First-principles data

C3H7NO2 (space group #19) | r2SCAN+rVV10 | average Bader charge of C 0.75 e | average Bader charge of H 0.21 e | average Bader charge of O -1.28 e | average Bader charge of N -1.15 e
Ca2ZrPt3Si4 (space group #115) | DFT (r2SCAN) | E_form -0.93 eV atom⁻¹
Mg2ZnNpO6 (space group #146) | DFT (r2SCAN) | E_form -2.69 eV atom⁻¹
Mo2Mn4Zn3C3 (space group #15) | DFT (r2SCAN) | mean atomic volume 12.0 Å³/atom
Sr5Zn6 (space group #65) | DFT (r2SCAN) | density of states at the Fermi level 0.84 per eV per atom
Sr3CuAu (space group #12) | DFT (r2SCAN) | lightness (L*) 84 | a* -1 | b* coordinate in CIELAB colour space 8 | CIELAB chroma C* 9
GdGaGe2O7 (space group #14) | DFT (r2SCAN) | elastic stiffness constant C44 65.8 GPa | elastic stiffness constant C55 60.3 GPa | elastic stiffness constant C66 59.1 GPa | elastic stiffness constant C15 16.1 GPa | elastic stiffness constant C25 -0.8 GPa | elastic stiffness constant C35 -33.7 GPa
La2MgZn (space group #123) | DFT (r2SCAN) | shortest La–Zn distance 3.23 Å | shortest La–Mg distance 3.48 Å
TaNb6Co6 (space group #166) | DFT (r2SCAN) | dNN(Co–Co) 2.42 Å | shortest Ta–Co distance 2.51 Å | dNN(Nb–Nb) 2.58 Å | shortest Nb–Co distance 2.68 Å
Y2Ir2Sn (space group #71), 193Ir Mössbauer spectrum | DFT (r2SCAN) | isomer shift (IS) at the Ir site relative to Ir metal 1.10 mm/s
RbNaMgO2 (space group #15) | DFT (r2SCAN) | 4p orbital population per Rb atom (occupied states) 6.0 | centre of gravity of the occupied Rb 4p states with respect to the top of the valence band -10.39 eV | 2p orbital population per O atom (occupied states) 5.5 | centre of gravity of the occupied O 2p states with respect to the top of the valence band -0.86 eV
CuZnRhO4 (space group #74) | r2SCAN+U | P(EF) 100 %